First-principles data

Crystal; Symmetry; System; Theory; ²⁷Al nuclear quadrupole coupling constant (NQCC) [MHz]; Spin density integrated over the atom's Voronoi cell [electrons]
2H-aluminium nitride; -; zirconium–vacancy complex (Zr_Al–V_N), charge +1, spin 1/2, about Cs symmetry, nucleus: Al with 4 N at 1.88 to 1.96 Å, 4.75 Å from the atom with the most spin; DD-PBE0 on HSE06 geometries; 6.52; 0.006
alpha-Al2O3; R-3c; Mg on Al's site next to Y on Al's site, charge 0, spin 1/2, about C1 symmetry, nucleus: Al with 6 O at 1.85 to 1.96 Å, 1.96 Å from the atom with the most spin; PBEsol on HSE06 geometries; 4.04; 0.001